Computed values

[PET-MAD-S 1.6 (machine-learned potential)] AsBiPb2Rb2 (space group P3m1, No. 156): V/N = 38.9 Å3/atom
[optB88-vdW] TiCr2 (space group Fd-3m): density of states within about 0.4 eV of the Fermi energy = 0.718 states/eV per atom